First-principles data

We ran r2SCAN on EuLiO$_{2}$ in Pnma and found that its average on-site harmonic force constant for lithium is 75 N/m, its average on-site harmonic force constant for europium is 209 N/m and its average on-site harmonic force constant for oxygen is 118 N/m. When free holes in MoN$_{2}$ in P6$_{3}$/mmc is calculated with r²SCAN+SOC (remark: The undoped crystal's own electrons and holes change the coefficient by 10 μV/K or more up to 10¹⁸ per cm³ at 900 K, and the second set's often at heavier doping and lower temperature too. Those values hang on the gap, and on giving electrons and holes the same relaxation time. r2SCAN usually makes a gap too narrow. HSE06 gives these bands a gap of 1.50 eV), the Seebeck coefficient at 900 K and a carrier concentration of 1e+18 cm⁻³ is 624 μV/K, the Seebeck coefficient at 900 K and a carrier concentration of 1e+19 cm⁻³ is 464 μV/K, the Seebeck coefficient at 900 K and a carrier concentration of 1e+20 cm⁻³ is 273 μV/K and the Seebeck coefficient at 900 K and a carrier concentration of 1e+21 cm⁻³ is 115 μV/K. We ran r²SCAN+SOC on free holes in Pt$_{2}$RbSe$_{3}$ in R-3m (remark: The undoped crystal's own electrons and holes change the coefficient by 10 μV/K or more up to 10¹⁹ per cm³ at 900 K, and the second set's often at heavier doping and lower temperature too. Those values, of which some even have their sign reversed, hang on the gap, and on giving electrons and holes the same relaxation time. r2SCAN usually makes a gap too narrow. HSE06 gives these bands a gap of 1.53 eV) and found that its Seebeck coefficient at 600 K and a carrier concentration of 1e+18 cm⁻³ is 710 μV/K, its Seebeck coefficient at 600 K and a carrier concentration of 1e+19 cm⁻³ is 514 μV/K, its Seebeck coefficient at 600 K and a carrier concentration of 1e+20 cm⁻³ is 317 μV/K and its Seebeck coefficient at 600 K and a carrier concentration of 1e+21 cm⁻³ is 135 μV/K. When BaAg2SnSe2S2 in C2 is calculated with r²SCAN+rVV10 and r²SCAN (remark: signs depend on the cell's orientation), the piezoelectric matrix element d$_{14}$ (strain-charge form) is 0.3 pC/N, the piezoelectric matrix element d$_{16}$ (strain-charge form) is -8.5 pC/N, the piezoelectric matrix element d$_{21}$ (strain-charge form) is -7.2 pC/N, the piezoelectric matrix element d$_{22}$ (strain-charge form) is 3.6 pC/N, the piezoelectric matrix element d$_{23}$ (strain-charge form) is 2.6 pC/N and the piezoelectric matrix element d$_{25}$ (strain-charge form) is -1.5 pC/N. When Nb$_{2}$CaF$_{11}$ in Ibam is calculated with r2SCAN (remark: has imaginary modes; without LO-TO splitting), the ω$_{max}$(Γ) is 643 cm^-1. When GeRuS in Pmn2$_{1}$ (absolute temperature 600 K) is calculated with r2SCAN, the cubic anharmonicity of the forces at classical thermal amplitudes as a percentage of the harmonic term is 18, the percentage contribution of four-phonon processes to the scattering of heat-carrying phonons is 4 and the coherences' conductivity κ$_{C}$ as a percentage of total lattice thermal conductivity is 3. We ran r²SCAN+rVV10 on Ca$_{6}$Se$_{5}$ in C2/m (absolute temperature 600 K) and found that its lattice thermal conductivity along the a axis within a single 100 nm grain is 2.5 W/(m K), its lattice thermal conductivity along the b axis within a single 100 nm grain is 2.4 W/(m K) and its phonon thermal conductivity in the c direction inside one 100 nm grain is 2.5 W/(m K). When electrons as charge carriers in double perovskite LuBa$_{2}$SbO$_{6}$ is calculated with HSE06+SOC, the Seebeck coefficient at 600 K and a carrier concentration of 1e+18 cm⁻³ is -451 μV/K, the Seebeck coefficient at 600 K and a carrier concentration of 1e+19 cm⁻³ is -257 μV/K and the Seebeck coefficient at 600 K and a carrier concentration of 1e+20 cm⁻³ is -96 μV/K.